Q: What does r²SCAN give for MgAs2O6 (space group P-31m)?
A: The shear modulus is 91 GPa and the Young's modulus is 228 GPa.